MnRh2Al3 (space group P4/mmm), +1.5% biaxial strain in the (001) plane by HSE06 => theoretical band gap 0.00 eV
Al4CN2O (space group I-42m) by HSE06 => theoretical band gap 3.01 eV